DFT results

compound	symmetry	case	method	remark	result
HfZrO4	#7	point defect Sc_Hf, polar orthorhombic phase, Hf and Zr in alternate (001) planes, charge 0, spin 1/2, about C1 symmetry, nucleus: O with 2 Hf at 2.03 to 2.22 Å and 1 Zr at 2.16 Å, 2.58 Å from the atom with the most spin	r2SCAN on HSE06 geometries	a lower, rearranged state exists	electric quadrupole interaction constant eQV_zz/h of O-17 1.91 MHz; spin-up minus spin-down electron count in the atom's Voronoi cell 0.110 electrons
Ge_2Si≡Ge• near SiO2 on relaxed Si0.25Ge0.75(001)	-	0.5 Å into the Si0.25Ge0.75 from interface 2, total charge -1, reaction: Ge-H + H in a bond of the channel → bare Ge + H2	HISS + transition-state theory with a kT/h prefactor	one path at one site in one model; the bonds that change differ from those named; the products have a lower arrangement; the same calculation in HSE06 missed its lab check	log10 k_−1 (k_−1 in s⁻¹, reverse step, ZPE-corrected) at 125 °C 7.7; log10 k_−1 (k_−1 in s⁻¹, reverse step, ZPE-corrected) at 400 °C 10.1